Computed values

Calculations on gaseous CoCp(CO)(NMe3) (name: carbonyl(cyclopentadienyl)(trimethylamine)cobalt) with B2GP-PLYP-D3(BJ)//ωB97X-D3(BJ) (remark: not checked against measurements; spin-contaminated) yield an anion vertical detachment energy (the anion is in loosely held pieces) of 1.22 eV.
With B2GP-PLYP-D3(BJ)//ωB97X-D3(BJ), we obtain for gaseous Fe(CO)4(N2) (name: tetracarbonyl(dinitrogen)iron) (remark: not checked against measurements; spin-contaminated) an anion vertical detachment energy (the anion is in loosely held pieces) of 2.46 eV.
Calculations on gaseous CoCp(thf) (name: (cyclopentadienyl)(tetrahydrofuran)cobalt) with r²SCAN-D4//ωB97X-D3(BJ) (remark: not checked against measurements; the ion is at best metastable) yield an anion vertical detachment energy (the anion is in loosely held pieces) of 1.50 eV.
With ωB97M-V//ωB97X-D3(BJ), we obtain for gaseous TiCl3(dmae) (name: trichloro(2-dimethylaminoethoxo)titanium) (remark: not checked against measurements; far from the other functionals) an anion vertical detachment energy of 2.83 eV.
With CCSD(T)//ωB97X-D3(BJ), we obtain for gaseous Ir(acac) (name: (acetylacetonato)iridium) (remark: not checked against measurements; a ground state's spin is unsure; not a one-electron transition, so may not be a spectrum's first strong band) an anion vertical detachment energy of 1.56 eV.
Calculations on gaseous Mg(OH)(dmap) (name: (1-dimethylamino-2-propoxo)(hydroxo)magnesium) with PBE0-D3(BJ)//ωB97X-D3(BJ) (remark: not checked against measurements; the ion is at best metastable) yield an anion vertical detachment energy of 0.63 eV.
Calculations on gaseous Fe(CO)4(NMe3) (name: tetracarbonyl(trimethylamine)iron) with r²SCAN-D4//ωB97X-D3(BJ) (remark: not checked against measurements) yield an anion vertical detachment energy (the anion is in loosely held pieces) of 3.18 eV.